DFT results

crystal	symmetry	case	theory	remark	result	observed
Sn<sub>4</sub>S<sub>3</sub>SeTe<sub>4</sub>	P3m1	-	rVV10	-	formation energy -0.20 eV/atom	-
Hf<sub>4</sub>N	Cmmm	-	HSE06 hybrid DFT	-	lowest optical phonon at the zone centre (negative if imaginary) 33.10 cm⁻¹	-
Pt<sub>6</sub>AuSb	Fm-3m	-	HSE06 hybrid DFT	-	bulk modulus 229 GPa	-
MgCdTe<sub>2</sub>	Pmc2<sub>1</sub>	-	mTASK	-	calculated smallest direct gap 3.210 eV	-
Sn2GeSi	Pmm2	-	PET-OMat-S (machine-learned potential)	-	formation energy 0.12 eV/atom	-
CdZn4Te5	Imm2	-	SG4	-	volume 29.0 Å³/atom	-
Al<sub>2</sub>Se<sub>3</sub>	Cc	(001) in-plane biaxial strain of -1%	r2SCAN meta-GGA	-	longest distance from Al to its first shell of neighbours 2.449 Å; strain normal to the (001) plane 0.358 %	-
L12 PtPd<sub>3</sub>	-	-3% biaxial (001) strain at constant perpendicular cell length	EAM (force field)	without LO-TO splitting	highest zone-center phonon 242 cm-1	-
AgAl4	R-3m	+2% uniaxial strain along [11-20]	EAM (force field)	without LO-TO splitting	highest zone-center phonon 289 cm-1	-
InGa<sub>2</sub>AlO<sub>6</sub>	R-3	-	mBJ	-	electron effective mass 0.36 m_e	-
Ti<sub>2</sub>Ru<sub>3</sub>Sb<sub>2</sub>	R3m	-	r2SCAN meta-GGA	-	calculated band gap 0.55 eV	-
Pb<sub>5</sub>SeTe<sub>4</sub>	C2/m	+3% biaxial (010) strain at constant perpendicular cell length	PET-OMat-S (machine-learned potential)	-	energy relative to the unstrained cell 16.61 meV/atom; mean in-plane stress, positive in tension 2.413 GPa	-
ScRhCuAu	Pmmm	-	GGA-PBEsol	-	longitudinal speed of sound in a polycrystal 4.810 km/s; transverse speed of sound in a polycrystal 2.514 km/s; elastic Debye temperature 340.2 K	-
Sr<sub>6</sub>HfO<sub>8</sub>	Fm-3m	-	HSE06+BSE	-	refractive index at 589 nm with excitons 1.910	-
anticotunnite Li<sub>2</sub>O	-	uniaxial strain ε = +0.8% along [100]	HSE06 hybrid DFT	-	calculated smallest direct gap 7.542 eV; energy relative to the unstrained cell 0.212 meV/atom; uniaxial stress, positive in tension 1.451 GPa	-
Na2CaHfTe4	P2/m, No. 10	-1.6% biaxial strain parallel to (001)	PET-OMAD-S (machine-learned potential)	-	lowest optical phonon at the zone centre (negative if imaginary) 45.16 cm⁻¹	-
WRu<sub>3</sub>O<sub>8</sub>	Immm	-	PET-OMat-S (machine-learned potential)	-	bulk modulus 230 GPa	-
Ti<sub>4</sub>N	Pm-3m	-	GGA-PBEsol	-	density of states within about 0.4 eV of the Fermi level 0.978 states/eV per atom	-
ZrHfGa<sub>6</sub>	P4/mmm	-	DFT-LDA	-	calculated band gap 0.00 eV	-
Fr<sub>2</sub>KYCl<sub>6</sub>	Fm-3m	-	r2SCAN+SOC	doubtful	hole mass (harmonic mean over directions) 2.572 m_e	-
wurtzite AlAs	P6<sub>3</sub>mc	-	r2SCAN meta-GGA	-	lattice constant a 4.005 Å; lattice constant c 6.588 Å; density 3.699 g/cm³; mean distance to the nearest neighbour 2.456 Å; mean distance from As to its 4 nearest neighbours 2.458 Å	AlAs (phase not stated): density = 3760 kg/m³ (4 K)
Rh<sub>3</sub>Zn	P6<sub>3</sub>/mmc	in the Cu<sub>3</sub>Zn lattice	GGA-PBEsol	-	resistivity at 300 K 21.4 μΩ cm	-
HfZr2S3Se3	P3m1	-	HSE06 hybrid DFT	-	calculated smallest direct gap 2.022 eV; hole mass (harmonic mean over directions) 0.330 m_e	-
VNO<sub>2</sub>F<sub>6</sub>	Cmmm	-	optPBE-vdW	-	lowest optical phonon at the zone centre (negative if imaginary) 21.56 cm⁻¹	-